I$_{2}$LuO$_{2}$Y (P4mm) by PBEsol ΔSCF -> Ce³⁺ Stokes shift 0.15 eV